Computed values

We ran r2SCAN+D4 on (SBrF2)(AsF6) [P21] (anion: F) and found that its reaction energy for hydrolysis to HF is -0.88 eV per H₂O. When S$_2$O$_3$F$_2$ [P1] (anion: F) is calculated with r2SCAN+D4, the reaction energy for hydrolysis to HF is -0.45 eV per H₂O. We ran DFT (r2SCAN) on ZnSbF7 [Imma] and found that its reaction energy for hydrolysis to HF is 0.24 eV per H₂O. When Y$_3$Pb$_4$F$_{17}$ [R$\bar{3}$] is calculated with r2SCAN+rVV10, the reaction energy for hydrolysis to HF is 0.68 eV per H₂O. When ThPbF$_6$ [C2] is calculated with r2SCAN+rVV10, the reaction energy for hydrolysis to HF is 1.12 eV per H₂O.